{"formula": "Ti₂Rh", "sg": "#139", "xc": "LDA", "calculated E_gap [eV]": 0.00, "experiment": "Ti2Rh (phase not stated): band gap 0 eV (a metal, no gap)"}
{"formula": "C₆H₁₈B₃Cl₆N₃Ge₃", "sg": "#161", "case": "on the lattice of C6H18B3Cl6N3Si3", "xc": "HSE06+D3(BJ)", "calculated lowest direct bandgap [eV]": 6.181}
{"formula": "IrRu₆", "sg": "#166", "xc": "r2SCAN+rVV10", "formation energy [eV atom⁻¹]": 0.08}
{"formula": "Ag2TiF6", "sg": "P-31m", "xc": "DD-PBE0", "calculated E_gap [eV]": 5.55}
{"formula": "Li₂NbVS₄", "sg": "#187", "xc": "HSE06", "calculated lowest direct bandgap [eV]": 0.770, "m_h* (harmonic average over directions) [m_0]": 0.775}
{"formula": "Sr₄In₃AuN₄", "sg": "#107", "case": "+1.5% biaxial strain in the (001) plane", "xc": "PBEsol", "DOS near E_F (about ±0.4 eV) [states/eV per atom]": 0.398, "elastic strain energy [meV per atom]": 3.319, "mean in-plane normal stress in the tension-positive convention [GPa]": 1.856}
{"formula": "Sn2Pb2GeSTe4", "sg": "Imm2", "case": "+1% biaxial strain in the (001) plane", "xc": "r2SCAN", "remark": "doubtful", "m_e* [m_0]": 0.38}
{"formula": "C₄H₉NO₂Se", "sg": "#2", "case": "+0.5% uniaxial strain along [010]", "xc": "rVV10", "remark": "doubtful", "m_h* (harmonic average over directions) [m_0]": 2.409}
{"formula": "Sc₃RuCoAl₃Ga", "sg": "#6", "case": "Pm order with 67% unlike pairs", "xc": "SCAN+rVV10", "DOS near E_F (about ±0.4 eV) [states/eV per atom]": 0.527}
{"formula": "Sn₂MgO₃", "sg": "#31", "case": "+1% biaxial strain in the (001) plane", "xc": "r2SCAN", "longest Mg–neighbour distance in the first coordination sphere [Å]": 1.926, "ε_zz (z normal to the (001) plane) [%]": -0.791}
{"formula": "cadmium indate", "sg": "#160", "xc": "HSE06", "calculated lowest direct bandgap [eV]": 1.916, "Voigt–Reuss–Hill shear modulus [GPa]": 50.49, "Hill-averaged Young's modulus [GPa]": 136.0, "c11 [GPa]": 228.9, "c12 [GPa]": 114.1, "c13 [GPa]": 103.8}
{"formula": "Na2BaBe2F8", "sg": "R-3m", "xc": "r2SCAN", "remark": "doubtful", "m_h* (harmonic average over directions) [m_0]": 3.933}
{"formula": "AlGaSnBi₂", "sg": "#131", "xc": "PBEsol", "average volume per atom [A^3/atom]": 25.5}
{"formula": "SnPtS4", "sg": "Pma2", "xc": "PET-OMat-S (machine-learned potential)", "formation energy [eV atom⁻¹]": -0.40}
{"formula": "NbMnNi₂", "sg": "#139", "xc": "PBEsol", "formation energy [eV atom⁻¹]": -0.18}
{"formula": "Ba4Zn6TlSiSn8", "sg": "I-42m", "xc": "PBEsol", "calculated E_gap [eV]": 0.00}
{"formula": "AuSnBi", "sg": "#5", "xc": "r2SCAN+D3(BJ)", "calculated E_gap [eV]": 0.00}
{"formula": "AlOBr", "sg": "Pmmn", "xc": "PBEsol+D3(BJ)", "average volume per atom [A^3/atom]": 15.9}
{"formula": "RbRhS₂", "sg": "#166", "xc": "QSGW", "calculated E_gap [eV]": 2.28}
{"formula": "MnRhCoAl", "sg": "#216", "xc": "r2SCAN+rVV10", "DOS near E_F (about ±0.2 eV) [states/eV per atom]": 0.469, "average v_F [10⁵ m/s]": 2.442, "spin polarization ratio near the Fermi energy [%]": 29.06, "maximum local spin moment [μB]": 3.359}
{"formula": "Zr₂YSe₄", "sg": "#10", "xc": "r2SCAN", "average volume per atom [A^3/atom]": 24.6}
{"formula": "YSc₂InC", "sg": "#123", "xc": "SevenNet-0 (machine-learned potential)", "bulk modulus K [GPa]": 87}
{"formula": "La₃RuSi", "sg": "#221", "xc": "r2SCAN", "bulk modulus K [GPa]": 59}
{"formula": "Nb₂S₅", "sg": "#62", "xc": "HSE06", "calculated E_gap [eV]": 1.48}